DFT results

Calculations on a missing Si atom near the SiO₂/4H-SiC(112̄0) interface (0.7 Å into the 4H-SiC from interface 1, at a site bonded to 3 C + 1 O) with HSE06 (remark: one site in one model; a metastable level; this method missed its lab check) yield a trap energy ET − EV for the -2/-3 transition, with EV of 4H-SiC of 3.05 eV, a depth of the -2/-3 charge transition level below the conduction band edge of 4H-SiC of 0.09 eV, an E(-2/-3) − EV, with EV of amorphous SiO₂ of 5.45 eV and a trap level (-2/-3) below EC of a-SiO₂ of 2.02 eV.